TlSbF6 in R-3m by DFT-r2SCAN (remark: doubtful: two programs disagree under PBEsol) → minimum first-shell distance around Tl 2.950 angstrom
TlCu3O2 in P2, No. 3, at 20 GPa by DFT-r2SCAN (remark: doubtful: two programs disagree under PBEsol) → minimum first-shell distance around Tl 2.665 angstrom, d_max from Tl to its first coordination shell 2.704 angstrom
WTlOBr4 in C2/m, No. 12 by r2SCAN+rVV10 → minimum first-shell distance around Tl 3.296 angstrom, d_max from Tl to its first coordination shell 3.372 angstrom